Calculated properties

Within r²SCAN, Sc3Pd2Al3 (P-62m) is found to have an interband contribution to ε2 at 3 eV of 12 and an interband contribution to ε2 at 5 eV of 8.0.
Mg3Ag3In2 (Pmmn) was studied in r²SCAN, where its interband contribution to ε2 at 0.5 eV equals 59, its interband contribution to ε2 at 0.75 eV equals 44, its interband contribution to ε2 at 1 eV equals 46, its interband contribution to ε2 at 1.25 eV equals 44, its interband contribution to ε2 at 1.5 eV equals 46 and its interband contribution to ε2 at 2 eV equals 40.
Within r²SCAN+rVV10, Sr3Y3ScTe8 (R-3m) is found to have an interband contribution to ε2 at 3 eV of 4.4 and an interband contribution to ε2 at 5 eV of 8.3.
Within r²SCAN, Y2NiIrSi4 (Amm2) is found to have an interband contribution to ε2 at 0.5 eV of 64, an interband contribution to ε2 at 0.75 eV of 36, an interband contribution to ε2 at 1 eV of 28, an interband contribution to ε2 at 1.25 eV of 19, an interband contribution to ε2 at 1.5 eV of 15 and an interband contribution to ε2 at 2 eV of 15.
Dy2NiAs2 (P6_3/mmc) was studied in r²SCAN, where its interband contribution to ε2 at 3 eV equals 10 and its interband contribution to ε2 at 5 eV equals 9.5.
Au2InSn2 (P2_1/m) was studied in r²SCAN, where its interband contribution to ε2 at 3 eV equals 8.5 and its interband contribution to ε2 at 5 eV equals 3.2.
Within r²SCAN, La3Ir8In (R3m) is found to have an interband contribution to ε2 at 0.5 eV of 78, an interband contribution to ε2 at 0.75 eV of 55, an interband contribution to ε2 at 1 eV of 54, an interband contribution to ε2 at 1.25 eV of 49, an interband contribution to ε2 at 1.5 eV of 51 and an interband contribution to ε2 at 2 eV of 29.
V6PdGe (Pm-3) was studied in r²SCAN, where its interband contribution to ε2 at 3 eV equals 19 and its interband contribution to ε2 at 5 eV equals 8.9.
YNi2Si (Pnma) was studied in r²SCAN, where its interband contribution to ε2 at 3 eV equals 10 and its interband contribution to ε2 at 5 eV equals 7.9.
Within r²SCAN, SrAu (P2_1/m) is found to have an interband contribution to ε2 at 3 eV of 6.0 and an interband contribution to ε2 at 5 eV of 4.4.
Within r²SCAN, AuZr4N3 (P6_3/mmc) is found to have an interband contribution to ε2 at 0.5 eV of 106, an interband contribution to ε2 at 0.75 eV of 65, an interband contribution to ε2 at 1 eV of 51, an interband contribution to ε2 at 1.25 eV of 37, an interband contribution to ε2 at 1.5 eV of 24 and an interband contribution to ε2 at 2 eV of 14.
Ni4GeSb (Cmcm) was studied in r²SCAN, where its interband contribution to ε2 at 3 eV equals 9.4 and its interband contribution to ε2 at 5 eV equals 10.
Within r²SCAN+rVV10, La2MgCBi (P4/mmm) is found to have an interband contribution to ε2 at 0.5 eV of 8.2, an interband contribution to ε2 at 0.75 eV of 8.5, an interband contribution to ε2 at 1 eV of 11, an interband contribution to ε2 at 1.25 eV of 15, an interband contribution to ε2 at 1.5 eV of 11 and an interband contribution to ε2 at 2 eV of 11.
Cr5Rh (Cmmm) was studied in r²SCAN, where its interband contribution to ε2 at 3 eV equals 19 and its interband contribution to ε2 at 5 eV equals 13.
Sc2WB6 (P6/mmm) was studied in r²SCAN, where its interband contribution to ε2 at 3 eV equals 14 and its interband contribution to ε2 at 5 eV equals 9.6.
La4Sb2PN2 (C2/m) was studied in r²SCAN+rVV10, where its interband contribution to ε2 at 3 eV equals 8.4 and its interband contribution to ε2 at 5 eV equals 8.2.
Within r²SCAN, Mn2InC (P63/mmc) is found to have an interband contribution to ε2 at 3 eV of 18 and an interband contribution to ε2 at 5 eV of 16.
Within r²SCAN, Pd3Pt4In (C2/m) is found to have an interband contribution to ε2 at 0.5 eV of 136, an interband contribution to ε2 at 0.75 eV of 69, an interband contribution to ε2 at 1 eV of 48, an interband contribution to ε2 at 1.25 eV of 37, an interband contribution to ε2 at 1.5 eV of 30 and an interband contribution to ε2 at 2 eV of 20.
trinickel aluminide (Ni3Al) (P6_3/mmc) was studied in r²SCAN, where its interband contribution to ε2 at 3 eV equals 9.8 and its interband contribution to ε2 at 5 eV equals 8.1.
Within r²SCAN, Pr2BiO2 (I4/mmm) is found to have an interband contribution to ε2 at 3 eV of 1.8 and an interband contribution to ε2 at 5 eV of 9.4.
Within r²SCAN, FeAu5 (P-62m) is found to have an interband contribution to ε2 at 3 eV of 8.9 and an interband contribution to ε2 at 5 eV of 5.7.
Hf2CBi2 (R-3m) was studied in r²SCAN+rVV10, where its interband contribution to ε2 at 3 eV equals 10 and its interband contribution to ε2 at 5 eV equals 6.3.
Within r²SCAN, Ba4YBi3O12 (Im-3m) is found to have an interband contribution to ε2 at 3 eV of 2.0 and an interband contribution to ε2 at 5 eV of 2.9.
Within r²SCAN, Zr2PdCu3In2 (P-4m2) is found to have an interband contribution to ε2 at 3 eV of 13 and an interband contribution to ε2 at 5 eV of 15.
Within r²SCAN, SrAl3Si (I4mm) is found to have an interband contribution to ε2 at 3 eV of 22 and an interband contribution to ε2 at 5 eV of 5.0.
Within r²SCAN, Sr4Mg3Zn2 (C2/m) is found to have an interband contribution to ε2 at 3 eV of 5.0 and an interband contribution to ε2 at 5 eV of 2.0.
Pd8InSb2 (C2/m) was studied in r²SCAN, where its interband contribution to ε2 at 0.5 eV equals 100, its interband contribution to ε2 at 0.75 eV equals 45, its interband contribution to ε2 at 1 eV equals 27, its interband contribution to ε2 at 1.25 eV equals 25, its interband contribution to ε2 at 1.5 eV equals 24 and its interband contribution to ε2 at 2 eV equals 18.
Ca5Ag5Zn2 (C2/m) was studied in r²SCAN, where its interband contribution to ε2 at 0.5 eV equals 95, its interband contribution to ε2 at 0.75 eV equals 52, its interband contribution to ε2 at 1 eV equals 32, its interband contribution to ε2 at 1.25 eV equals 22, its interband contribution to ε2 at 1.5 eV equals 14 and its interband contribution to ε2 at 2 eV equals 8.6.
Within r²SCAN, YbZr2H7 (I4mm) is found to have an interband contribution to ε2 at 3 eV of 8.4 and an interband contribution to ε2 at 5 eV of 5.1.
Within r²SCAN, CaIr3Ga4 (P4/mmm) is found to have an interband contribution to ε2 at 3 eV of 11 and an interband contribution to ε2 at 5 eV of 5.7.
Within r²SCAN, WCo2Ni (P4/mmm) is found to have an interband contribution to ε2 at 3 eV of 28 and an interband contribution to ε2 at 5 eV of 7.8.
Within r²SCAN, Hf4ZnGe (P4/mcc) is found to have an interband contribution to ε2 at 3 eV of 13 and an interband contribution to ε2 at 5 eV of 7.9.